HSE06 predicts that Si on Hf's site next to interstitial H in HfSiO4 [I41/amd] (charge +2, spin 1/2, about C1 symmetry, nucleus: H with 1 O at 0.98 Å, part of the defect, 2.79 Å from the atom with the most spin) has an isotropic ¹H hyperfine coupling a of 0.08 MHz, an axial ¹H hyperfine coupling b (A∥ = a + 2b) of 2.70 MHz and a net spin on the atom (in its Voronoi cell) of -0.001 electrons.